Compound & Space group & Theory & Remark & Result \\
\hline
LaMoN3 & R3c & DFT-PBEsol & - & volume per atom 12.7 Å3/atom \\
BiTi2O6 & C2/m & r2SCAN+rVV10 & - & volume per atom 11.7 Å3/atom \\
SrCo2GeO6 & P2_1/c & r2SCAN+U & - & density ρ 5.04 g/cm³; E_hull (compound itself excluded from the hull) 73 meV per atom \\
LaSc2NbS6 & R-3m & r2SCAN+rVV10 & - & volume per atom 21.4 Å3/atom \\
NiTaO4 & I4_1md & a test of r2SCAN+U's magnetic order (no splitting calculated) & not an altermagnet & average altermagnetic spin splitting (HSE06) 0.000 eV \\
AlSi3 & Pmma & DFT-r2SCAN & - & density ρ 2.40 g/cm³; E_hull (compound itself excluded from the hull) 54 meV per atom; cohesive energy Ec 4.35 eV per atom; DOS at EF 0.11 per eV per atom \\
Al2Te2S & Cc & r2SCAN+rVV10 & - & total magnetic moment per atom 0.00 Bohr magnetons per atom \\
SrZr(BO3)2 & P-31c & DFT-r2SCAN & - & electronic part of the relative permittivity at the r²SCAN level 3.21 \\
NaV4O8 & P4_1 & r2SCAN+U & - & formation energy per atom -2.44 eV per atom \\
YCrNbO7 & P-1 & r2SCAN+rVV10 & - & volume per atom 14.1 Å3/atom \\
CsBiTe2 & R-3m & AFQMC on cohesion (with the RPA's size correction) & - & E_coh (AFQMC) 2.71 eV per atom; ratio of the correlation contribution to the total cohesive energy 65 % \\
CoPd4B & C2/m & DFT-r2SCAN & - & density ρ 10.34 g/cm³; E_hull (compound itself excluded from the hull) 109 meV per atom; cohesive energy Ec 4.65 eV per atom; DOS at EF 0.42 per eV per atom \\
CaPrCdSbO6 & Pc & DFT-r2SCAN & - & volume per atom 13.4 Å3/atom \\
CuTi2SbO6 & P-1 & r2SCAN+rVV10 & - & density ρ 4.82 g/cm³; E_hull (compound itself excluded from the hull) 92 meV per atom; cohesive energy Ec 5.79 eV per atom \\
HfV6Rh & P4/mmm & DFT-r2SCAN & the magnetic order is undecided & total magnetic moment per atom 0.23 Bohr magnetons per atom \\
Au2O & Pn-3m & r2SCAN+rVV10 & - & computed E_gap 0.30 eV \\